[WC] NaSrBi (P-62m), (10-10) surface, 21.6 Å slab: electron affinity (EA) = 2.10 eV
[HSE06 hybrid DFT] Rb2GeBr2I2 (I4/mmm), (100) surface, 13.6 Å slab: electron affinity (EA) = 3.37 eV
[optB86b-vdW] CdZn4S2Se3 (R3m), (11-20) surface, 7.9 Å slab: electron affinity (EA) = 4.14 eV
[N12] InGa4N2As3 (R3m), (11-20) surface, 5.6 Å slab (remark: doubtful: the cell's symmetry or starting geometry may have kept it from a lower structure): electron affinity (EA) = 4.10 eV
[HSEsol] Cs5CuBi2 (R-3m), (10-10) surface, 5.6 Å slab (remark: doubtful: the k-mesh, or the interpolation on it, may be too coarse): electron affinity (EA) = 1.44 eV
[DFT (PBEsol)] Ga2Al3N5 (C2/m), (010) surface, 8.2 Å film: electron affinity (EA) = 2.88 eV
[DFT (PBEsol)] MgSc2MnO6 (R-3), (11-20) surface, 10.5 Å film: electron affinity (EA) = 4.28 eV
[r2SCAN+D4] CaCu2S2 (P-3m1), (11-20) surface, 7.7 Å film: electron affinity (EA) = 2.39 eV
[r2SCAN+rVV10] Y6CoBr10 (P-1), (010) surface, 8.0 Å slab: electron affinity (EA) = 3.62 eV
[HSE06 hybrid DFT] HgSnS (P3m1), (11-20) surface, 3.9 Å slab: electron affinity (EA) = 3.55 eV
[DFT (PBEsol)] LiLuTe2 (R-3m), (11-20) surface, 14.7 Å slab: electron affinity (EA) = 3.84 eV
[HSE12s] CuGaSTe (Cc), (010) surface, 12.0 Å slab: electron affinity (EA) = 3.49 eV
[HISS+SOC] BiIn3S6 (P21/m), (010) surface, 3.9 Å film: electron affinity (EA) = 4.44 eV
[r2SCAN meta-GGA] Ba2TaN3 (C2/c), (001) surface, 19.7 Å slab: electron affinity (EA) = 1.46 eV
[r2SCAN meta-GGA] AuSbS2 (P-1), (100) surface, 10.7 Å film: electron affinity (EA) = 4.24 eV
[HSE06 hybrid DFT] AlSiCN (P3m1), (11-20) surface, 10.8 Å slab: electron affinity (EA) = 2.82 eV
[HSEsol] BeCN2 (I-42d), (110) surface, 5.4 Å slab: electron affinity (EA) = 1.30 eV
[DFT-LDA] Pb2Sn4S3Se3 (P-3m1), (10-10) surface, 10.8 Å slab: electron affinity (EA) = 4.48 eV
[HSE06 hybrid DFT] GaAlSe3, neutral Al antisite on the Ga site (Al(Ga)) in a sheet, 30-site supercell (remark: doubtful): electron affinity (EA) = 4.25 eV
[DFT-LDA] AuGaBrI3 (P1), free-standing 2D crystal, 2-layer slab (remark: doubtful): electron affinity (EA) = 4.78 eV
[r2SCAN meta-GGA] Cs2SbOF5 (I4mm), (100) surface, 6.3 Å slab: electron affinity (EA) = 2.10 eV
[DFT (PBEsol)] Rb2YScS4 (P-3m1), (11-20) surface, 7.8 Å slab: electron affinity (EA) = 2.31 eV
[r2SCAN+rVV10] Pt3PdSe8, free-standing 2D crystal: electron affinity (EA) = 4.86 eV
[r2SCAN+rVV10] alpha-TiCl3, free-standing 2D crystal, 1-layer slab: electron affinity (EA) = 5.10 eV
[BLYP] BaAgSbSe3 (P2_1/m), (010) surface, 10.6 Å slab: electron affinity (EA) = 3.20 eV
[r2SCAN+D3(BJ)-ATM] BaIn2Te4 (I422), (100) surface, 12.7 Å slab: electron affinity (EA) = 4.10 eV
[DFT (PBEsol)] InAlAsSb (R3m), (11-20) surface, 4.3 Å slab: electron affinity (EA) = 3.70 eV
[DFT (PBEsol)] CaYAuGe (F-43m), (110) surface, 5.0 Å slab: electron affinity (EA) = 2.93 eV
[HSE06 hybrid DFT] RbPS3 (Immm), (110) surface, 5.4 Å film: electron affinity (EA) = 2.73 eV
[DFT (PBEsol)] ZrS2I2, Se-on-I substitution (Se(I)) in a sheet, site fraction 1/12: electron affinity (EA) = 5.50 eV
[r2SCAN+rVV10] Ga5As2Sb3 (I-4m2), (100) surface, 6.3 Å slab: electron affinity (EA) = 4.69 eV
[HSE06 hybrid DFT] Rb3OI (P6_3/mmc), (11-20) surface, 15.4 Å slab: electron affinity (EA) = 0.94 eV